Compound	Symmetry	System	Method	Remark	Magnetic moment per atom [μB per atom]
BaCoO3	Cmcm	(010) surface, 9.6 Å film	HISS	-	0.60
(110)-oriented ScHfCo2 surface	P4/mmm, No. 123	t_film = 4.4 Å	HSE06 hybrid DFT	-	0.21
MnFe2Ni	I4/mmm, No. 139	-	HSE06 hybrid DFT	-	2.49
(010)-oriented NaNiO2 surface	P21/c, No. 14	t_film = 7.5 Å	r2SCAN+rVV10	-	0.25
TaVRuAl	F-43m	(110) surface, 8.7 Å film	DFT-LDA	-	0.43
Fe2Co3Ge	P-3m1	(10-10) surface, 13.8 Å film	HISS	-	1.86
Co4PdNi	Amm2	(010) surface, 3.8 Å film	DFT (PBEsol)	-	1.43
UGeTe	I4/mmm	-	DFT (PBEsol)	-	0.59
Ti2ZrMoTe8	P2/m, No. 10	freestanding sheet, 2-layer	HSE06 hybrid DFT	not the ground state	0.21
(100)-oriented CoPtNi2 surface	I-4m2, No. 119	t_film = 9.0 Å	HSE06 hybrid DFT	doubtful: the run may have ended in a false, metastable or unconverged electronic or spin state	1.12
PuZnGa	Imma, No. 74	-	LDA+SOC	-	1.53
(10-10)-oriented Li3TbBi2 surface	P-3m1, No. 164	t_film = 8.0 Å	HSE06 hybrid DFT	-	1.00
(001)-oriented Ca3FeN3 surface	Cmcm, No. 63	t_film = 12.4 Å	HSE06 hybrid DFT	-	0.43
ordered Na0.5Li0.5MnCl3	R3, No. 146	-	HSE06 hybrid DFT	-	1.00
FeIr2Rh	Pmm2, No. 25	-	HSE06 hybrid DFT	not the ground state	0.93
Ca5Ir3S9O3	P-62m, No. 189	-	HSE06 hybrid DFT	-	0.07
(010)-oriented Rb2NaMnO4 surface	P21/m, No. 11	t_film = 14.9 Å	HSE06 hybrid DFT	-	0.25
(001)-oriented Fe5Al6 surface	Immm, No. 71	t_film = 5.9 Å	PBEsol+SOC	-	0.51
(001)-oriented CsVSe2 surface	C2/c, No. 15	t_film = 10.6 Å	vdW-DF-cx	-	0.48
CoIrAl2O8	Immm, No. 71	-	r2SCAN meta-GGA	-	0.16
monoclinic MnGeO3	-	-	HSE06 hybrid DFT	not the ground state	1.00
FePt3Cu4	P-1, No. 2	-	r2SCAN meta-GGA	-	0.42
CrSeBr	P3m1, No. 156	freestanding sheet, 3-layer	rVV10	-	1.00
alpha-Sr2VO4	-	-	r2SCAN+rVV10	-	0.14
IrCo	-	(010)-oriented film, ~8 Å thick ({0001} of the parent hexagonal lattice), outermost Co replaced by Ni	DFT (PBEsol)	-	0.44
FeIrPt6	I4/mmm, No. 139	-	r2SCAN meta-GGA	-	0.62
YMnSiN	-	(100)-oriented film, slab thickness of about 7 Å, indexed in the ordered cell, Mn atoms nearest the surface replaced with Ni	HSE06 hybrid DFT	-	0.38
(110)-oriented CoPt4Zn surface	P4/mmm, No. 123	t_film = 3.9 Å	DFT (PBEsol)	-	0.45
RhMnSe4	P-1, No. 2	-	HSE06 hybrid DFT	-	0.38
CaMn2Bi2	P21/m	(010) surface, 4.0 Å film	PBEsol+SOC	not the ground state	1.59
MnIr5	P2/m, No. 10	-	DFT (PBEsol)	-	0.30
(101)-oriented MnCo3Al2 surface	P4/mmm, No. 123	t_film = 5.4 Å	DFT (PBEsol)	-	0.85